DFT results

CdCu2O3 (I-4m2) / MACE-MPA-0 (machine-learned potential) (remark: doubtful: it relaxed to a cell whose proportions differ from the given one's by over 8%) / shear modulus (Hill average): 21.34 GPa / Young's modulus (Hill average): 59.41 GPa / elastic constant C11: 192.3 GPa / elastic constant C12: 100.2 GPa / elastic constant C13: 98.96 GPa / elastic constant C33: 79.53 GPa